lithium hexafluorozirconate (Li2ZrF6) (space group P4_2/mnm, #136) by DFT (r2SCAN) → net magnetization 0.00 μ_B/atom
Ti3N (space group P-31m, #162) by DFT (r2SCAN) → net magnetization 0.00 μ_B/atom
HfNb2BiH (space group Ama2, #40) by DFT (r2SCAN) → net magnetization 0.00 μ_B/atom
Rb2CuSb (space group Cmcm) by r2SCAN+rVV10 → net magnetization 0.00 μ_B/atom
SnP2S6 (space group R3, #146) by hybrid DFT (HSE06) → net magnetization 0.00 μ_B/atom
RbNaMg3Te4 (space group P2, #3) by r2SCAN+rVV10 → net magnetization 0.00 μ_B/atom
defect pyrochlore silver antimonate by r2SCAN+rVV10 → net magnetization 0.00 μ_B/atom
K2GeCl4F2 (space group C2/m, #12) by DFT (r2SCAN) → net magnetization 0.00 μ_B/atom